Calculated properties

MACE-MPA-0 (machine-learned potential) gives MgZnGeSiAs4 in I-4 (+1.2% uniaxial strain along [110]) a volume of 24 Å^3/atom.